Formula; Space group; Case; Method; Remark; Result
Sc₁₀In₃Te₃; P6̄2m, hexagonal; neutral scandium-on-indium antisite defect, 32-atom host supercell; r2SCAN+rVV10; -; D(E) averaged from about 0.4 eV below to about 0.4 eV above EF 0.861 states/eV per atom
Mn₃Fe₅; Pmm2, orthorhombic; -; DFT-LDA; -; "D(E) averaged from about 0.4 eV below to about 0.4 eV above EF 1.219 states/eV per atom; highest spin magnetic moment among all atomic sites 0.047 μ_B"
(112̄0)-oriented ZnInPS surface; R3m, rhombohedral; 12.0 Å thick film; r2SCAN meta-GGA; -; IP 5.7 eV
Sr3Cu4Al2; C2/m; -; r2SCAN meta-GGA; -; mean atomic volume 23 Å3/atom
KBa₃Ru₂O₉; P3̄m1, trigonal; phosphorus incorporated on the oxygen sublattice (5-fold site), substituted fraction x = 1/18; DFT (PBEsol); "not the ground state; doubtful: the cell isn't fully relaxed"; "D(E) averaged from about 0.4 eV below to about 0.4 eV above EF 0.492 states/eV per atom; DOS spin polarization near EF 8.54 %; net μ_spin per cell 1.812 μ_B; highest spin magnetic moment among all atomic sites 1.165 μ_B"
Cs₂ZnCl₅; P4/mmm, tetragonal; -; SevenNet-l3i5 (machine-learned potential); -; bulk modulus K 10 GPa
(111)-oriented Ca₂Rh surface; Fm3̄m, cubic; 7.9 Å thick film; HSEsol; doubtful: it includes the strain energy of another functional's geometry; surface energy per unit area 0.6 J m⁻²
ScIn₂GaN₄; R3m, rhombohedral; silicon incorporated on the indium sublattice (site 2 of 2), substituted fraction x = 1/8; r2SCAN meta-GGA; doubtful; substitutional energy 0.4 eV
PtAg2; P2/m; -; r2SCAN+SOC; -; heat of formation 0.0 eV per atom
Zr₂Sn₃S₅Se₅; P3m1, trigonal; bromine incorporated on the sulfur sublattice (site 3 of 5), substituted fraction x = 1/15; PBE0-1/3; doubtful; "calculated largest energy gap near the Fermi level 0.979 eV; net μ_spin per cell 0.500 μ_B; highest spin magnetic moment among all atomic sites 0.103 μ_B"
(112̄0)-oriented BaNi₃ surface; R3̄m, rhombohedral; 8.1 Å thick film; DFT-LDA; -; D(E) averaged from about 0.2 eV below to about 0.2 eV above EF 1.558 states/eV per atom
Li₄BaAs₂; R3̄m, rhombohedral; -; WC; -; reciprocal of the direction-averaged inverse hole effective mass 0.354 m₀
Ta3Nb5; P4/mmm; -; TASK; -; D(E) averaged from about 0.4 eV below to about 0.4 eV above EF 1.291 states/eV per atom
Na4LiI5; Immm; -; PET-MAD-S 1.6 (machine-learned potential); without LO-TO splitting; highest-frequency Γ mode without LO–TO splitting 207 cm⁻¹
Pt₂B; -; (10-11) film, approximately 10 Å thick, with Pd on the outermost Pt sites; r2SCAN meta-GGA; -; calculated bandgap 0.0 eV
V₂CrCo; P4/mmm, tetragonal; -; DFT (PBEsol); -; "D(E) averaged from about 0.4 eV below to about 0.4 eV above EF 1.015 states/eV per atom; DOS spin polarization near EF 16.63 %; VRH shear modulus G 80.08 GPa; isotropic Young's modulus in the Voigt–Reuss–Hill (VRH) scheme 215.6 GPa; elastic modulus C11 384.1 GPa; elastic modulus C12 168.2 GPa"